Simulation summary

formula, case, theory, centre-to-ligand Se–H distance [Å], distance between the selenium and nitrogen atoms [Å], angle subtended at Se by H and N [°]
gaseous SeH(hmds)⁺, "doublet, cation of: (bis(trimethylsilyl)amido)hydridoselenium", ωB97X-D3(BJ), 1.473, 1.754, 97